DFT results

1. a-InZnO (In:Zn = 2:1), In atom (bonded to 6 O; to 5 O without the defect; 2.70 Å from the defect) at interstitial H (charge +1; as a hydroxyl; nearest metals Zn at 2.3 Å, In at 2.6 Å, In at 2.7 Å, In at 2.7 Å and In at 2.8 Å): r2SCAN (remark: such values missed their lab check, which had only other elements; a learned potential made the glass; the structure isn't a minimum in HSE06) quadrupole coupling C_Q of ¹¹⁵In 243 MHz, field-gradient asymmetry η 0.89
2. a-InGaO (In:Ga = 2:1), In atom (bonded to 6 O; to 5 O without the defect; 2.61 Å from the defect) at interstitial H (charge -1; as a hydroxyl; nearest metals In at 2.4 Å, In at 2.5 Å, In at 2.5 Å, In at 2.6 Å and Ga at 3.0 Å): HSE06 on r2SCAN geometries (remark: such values missed their lab check, which had only other elements; a learned potential made the glass; metals trap two of the electrons, and in HSE06 such forms are almost never as stable as charge +1; includes a lasting rearrangement of the glass) quadrupole coupling C_Q of ¹¹⁵In -227 MHz
3. a-InZnO (In:Zn = 5:1), In atom (bonded to 5 O; 3.49 Å from the defect) at interstitial H (charge -1; as H on metal; nearest metals In at 1.9 Å, In at 1.9 Å, In at 3.2 Å, In at 3.2 Å and In at 3.5 Å): HSE06 on r2SCAN geometries (remark: such values missed their lab check, which had only other elements; a learned potential made the glass; usually not the lowest form at this charge; includes a lasting rearrangement of the glass) quadrupole coupling C_Q of ¹¹⁵In -311 MHz